crystal & symmetry & case & functional & remark & result & experiment \\
\hline
Sr2MgSe3 & Immm & on the lattice of Ca2MgSe3 & PBEsol & - & onset of the high-absorption region (α ≥ 10/μm) 2.810 eV; reflectivity R(λ = 589 nm) 23.56 %; n at 589 nm 2.886; k at 589 nm 0.000; n at 193 nm 2.443; k at 193 nm 1.984 & - \\
AlIrHfSr & F-43m & - & LDA & - & onset of the high-absorption region (α ≥ 10/μm) 1.230 eV; reflectivity R(λ = 589 nm) 62.54 %; n at 589 nm 4.708; k at 589 nm 4.206; n at 193 nm 1.204; k at 193 nm 2.130 & - \\
HfSr2S4 & I4/mmm & using the Ba2HfS4 cell parameters & r2SCANh & - & onset of the high-absorption region (α ≥ 10/μm) 3.002 eV; reflectivity R(λ = 589 nm) 20.58 %; n at 589 nm 2.660; k at 589 nm 0.010; n at 193 nm 2.281; k at 193 nm 1.375 & - \\
bismuth vanadate & C2 & - & r²SCAN & - & onset of the high-absorption region (α ≥ 10/μm) 3.696 eV; reflectivity R(λ = 589 nm) 16.70 %; n at 589 nm 2.382; k at 589 nm 0.000; n at 193 nm 2.507; k at 193 nm 1.597 & BiVO4 (phase not stated): refractive index = 2.45 (at 670 nm, mean index) \\
InSb2O4Br & P4/mmm & - & r²SCAN & - & onset of the high-absorption region (α ≥ 10/μm) 3.143 eV; reflectivity R(λ = 589 nm) 20.67 %; n at 589 nm 2.667; k at 589 nm 0.033; n at 193 nm 1.796; k at 193 nm 2.138 & - \\
SnZnSe2 & Pmmn & - & HSE06 & doubtful & onset of the high-absorption region (α ≥ 10/μm) 1.793 eV; k at 589 nm 0.886 & - \\
Bi3O4Br & P4/mmm & - & HSE06 & - & onset of the high-absorption region (α ≥ 10/μm) 4.150 eV; reflectivity R(λ = 589 nm) 16.80 %; n at 589 nm 2.389; k at 589 nm 0.000; n at 193 nm 2.457; k at 193 nm 1.259 & - \\
beryllium telluride & P42/mnm & - & TM & - & onset of the high-absorption region (α ≥ 10/μm) 3.708 eV; reflectivity R(λ = 589 nm) 24.31 %; n at 589 nm 2.946; k at 589 nm 0.000; n at 193 nm 1.583; k at 193 nm 2.756 & BeTe (F-43m): refractive index = 2.65 (at 589 nm) \\